Calculated properties

According to PBE0-D3(BJ)//ωB97X-D3(BJ), dissociative ionization of gaseous Si(SiH<sub>3</sub>)<sub>2</sub> by electron impact to give Si(SiH<sub>3</sub>) + SiH<sub>3</sub>⁺ + 2 e⁻ (remark: not checked against measurements) has a 0 K thermochemical limit for the reaction of 10.87 eV. At the B2GP-PLYP-D3(BJ)//ωB97X-D3(BJ) level, the gas-phase dissociative ionization e⁻ + YCp → Y + Cp⁺ + 2 e⁻ (remark: not checked against measurements; a ground state's spin is unsure; an atom's spin-orbit lowering may be too small) shows a 0 K thermochemical limit for the reaction of 12.41 eV. At the CCSD(T)//ωB97X-D3(BJ) level, the reaction AlBr<sub>3</sub>(CO)(g) + e⁻ → AlBr<sub>2</sub>(CO)⁺(g) + Br⁻(g) + e⁻ (remark: not checked against measurements) shows a 0 K thermochemical limit for the reaction of 7.91 eV. According to B2GP-PLYP-D3(BJ)//ωB97X-D3(BJ), the gas-phase dissociative ionization e⁻ + InCl(NMe2) → In(NMe2) + Cl⁺ + 2 e⁻ (remark: not checked against measurements) has a 0 K thermochemical limit for the reaction of 15.25 eV. At the B2GP-PLYP-D3(BJ)//ωB97X-D3(BJ) level, the gas-phase dissociative electron attachment e⁻ + Zn(vinyl)2 → Zn(vinyl) + C2H3⁻ (remark: not checked against measurements) shows a 0 K thermochemical limit for the reaction of 2.90 eV. At the r2SCAN-D4//ωB97X-D3(BJ) level, the gas-phase dissociative ionization e⁻ + SiH(OH)3 → SiH(OH)2⁺ + OH + 2 e⁻ (remark: not checked against measurements) shows a 0 K thermochemical limit for the reaction of 12.52 eV. At the r2SCAN-D4//ωB97X-D3(BJ) level, dissociative electron capture by gaseous C<sub>2</sub>N<sub>2</sub> to give CN⁻ and CN (parent molecule: cyanogen) (remark: not checked against measurements) shows a 0 K thermochemical limit for the reaction of 2.17 eV. According to r2SCAN-D4//ωB97X-D3(BJ), the gas-phase dissociative electron attachment e⁻ + BMe2(NHMe) → BMe2 + NHMe⁻ (remark: not checked against measurements) has a 0 K thermochemical limit for the reaction of 4.96 eV. According to ωB97M-V//ωB97X-D3(BJ), the gas-phase dissociative electron attachment e⁻ + [Cu(iPr-amd)]2 → Cu(iPr-amd)⁻ (rearranged) + Cu(iPr-amd) (iPr-amd: N,N'-diisopropylacetamidinato) (remark: not checked against measurements) has a 0 K thermochemical limit for the reaction of 3.33 eV. According to ωB97M-V//ωB97X-D3(BJ), the gas-phase ion-pair formation e⁻ + CuCl(py) → Cu(py)⁺ + Cl⁻ + e⁻ (py: pyridine) (remark: not checked against measurements) has a 0 K thermochemical limit for the reaction of 6.79 eV. According to CCSD(T)//ωB97X-D3(BJ), the gas-phase dissociative ionization e⁻ + SiEt2Cl → SiEtCl + C2H5⁺ + 2 e⁻ (remark: not checked against measurements) has a 0 K thermochemical limit for the reaction of 10.31 eV. At the r2SCAN-D4//ωB97X-D3(BJ) level, the gas-phase dissociative electron attachment e⁻ + RuCp(CO)2 → Ru(CO)2⁻ + Cp (remark: not checked against measurements) shows a 0 K thermochemical limit for the reaction of 2.53 eV. At the PBE0-D3(BJ)//ωB97X-D3(BJ) level, the electron-attachment-induced fragmentation of vapor-phase IrOBr<sub>4</sub> into IrOBr<sub>3</sub>⁻ and neutral Br (remark: not checked against measurements) shows a 0 K thermochemical limit for the reaction of -2.42 eV. At the CCSD(T)//ωB97X-D3(BJ) level, the gas-phase ion-pair formation e⁻ + SnH2(PMe3) → SnH(PMe3)⁺ + H⁻ + e⁻ (remark: not checked against measurements) shows a 0 K thermochemical limit for the reaction of 7.88 eV. According to r2SCAN-D4//ωB97X-D3(BJ), the gas-phase dissociative electron attachment e⁻ + MoMeF3 → MoMeF2 + F⁻ (remark: not checked against measurements) has a 0 K thermochemical limit for the reaction of 1.94 eV. According to B2GP-PLYP-D3(BJ)//ωB97X-D3(BJ), the electron-attachment-induced fragmentation of vapor-phase BrF<sub>3</sub> into BrF<sub>2</sub>⁻ and neutral F (remark: not checked against measurements) has a 0 K thermochemical limit for the reaction of -2.32 eV.